Calculated properties

We ran rev-vdW-DF2 on the adsorption system SiHOC(CH3)(CHC(CH3)(O)) on iridium (100) and found that its intra-adsorbate Si–H bond length is 1.49 angstrom.